{"compound": "Pt4Cu5Ag", "space_group": "Pmmm", "method": "r2SCAN meta-GGA", "mean net atomic charge of Pt from Bader analysis [e]": -0.44, "mean net atomic charge of Cu from Bader analysis [e]": 0.35, "mean net atomic charge of Ag from Bader analysis [e]": -0.01}
{"compound": "BiNiRhO6", "space_group": "P42nm", "method": "r2SCAN+U", "number of electrons in occupied 6s states per Bi atom": 1.1, "occupied Bi 6s band centre relative to the VBM [eV]": -9.10, "number of electrons in occupied 6p states per Bi atom": 1.1, "occupied Bi 6p band centre relative to the VBM [eV]": -4.60, "number of electrons in occupied 3d states per Ni atom": 8.1, "occupied Ni 3d band centre relative to the VBM [eV]": -2.69}